Computed values

bixbyite indium oxide, chromium at the indium position, minimum-energy configuration at every charge state | HSE06 hybrid DFT (remark: not checked against measurements) | V_rel (q = 0) -8.5 Å^3
monoclinic hafnium oxide, osmium at the hafnium position, minimum-energy configuration at every charge state | DD-r²SCAN (remark: not checked against measurements) | V_rel (q = 0) -0.7 Å^3
IrO2 [P42/mnm], H migration by the interstitial mechanism, at the highest saddle for diffusion in three dimensions, H next to 1 O | r2SCAN meta-GGA (remark: rough, from a coarse k-mesh) | relaxation volume 4.4 Å^3
cubic yttrium oxide, defect pair of an oxygen monovacancy and nitrogen at the oxygen position, minimum-energy configuration at every charge state | r2SCAN meta-GGA (remark: not checked against measurements) | V_rel (q = 0) 3.7 Å^3
cubic ScAl [No. 221], one F atom captured by the Sc monovacancy, F coordinated by 2 Al and 3 Sc | r2SCAN meta-GGA (remark: rough, from a coarse k-mesh) | relaxation volume -4.8 Å^3
wurtzite AlN [P63mc], Si on Al's site next to interstitial N, in its lowest form at each charge | DD-r²SCAN (remark: the pair may not be bound; not checked against measurements) | trace of the relaxation volume tensor for q = +2, EF at the VBM 9.1 Å^3 | relaxation volume for q = +2, EF at the CBM 23.1 Å^3 | slope of defect formation energy vs. (001) biaxial tensile strain, charge state +2, Fermi level at VBM -30 meV/% | rate of change of the formation energy with uniaxial-stress tensile strain along [100], q = +2, Fermi energy at the valence band edge, lowest value over orientations -45 meV/% | maximum strain derivative of the defect formation energy over orientations, uniaxial tension along [100], charge state +2, Fermi level at the VBM 59 meV/%
B2 ruthenium aluminide, cobalt at the ruthenium position | RPBE (remark: not checked against measurements) | relaxation volume -3.2 Å^3 | on-site magnetic moment of the solute 0.0 μ_B | defect-induced change in total magnetic moment 0.0 μ_B | dE_f/dε for biaxial strain in the (001) plane, tension positive 41 meV/% | strain derivative of the defect formation energy under uniaxial tension along [100] 14 meV/%
β-gallium oxide, defect pair of an oxygen interstitial and aluminum at the gallium position, minimum-energy configuration at every charge state | DD-r²SCAN (remark: not checked against measurements) | trace of the relaxation volume tensor for q = -2, EF at the VBM 5.8 Å^3 | relaxation volume for q = -2, EF at the CBM -8.6 Å^3 | slope of defect formation energy vs. (001) biaxial tensile strain, charge state -2, Fermi level at VBM -48 meV/% | dE^f/dε under [100] uniaxial tension, charge state -2, EF = EV 119 meV/%